Calculated properties

Crystal	Symmetry	Theory	Calculated energy gap including spin-orbit interaction [eV]
orthorhombic Ba3Bi2O	#63	hybrid DFT (HSE06)	0.00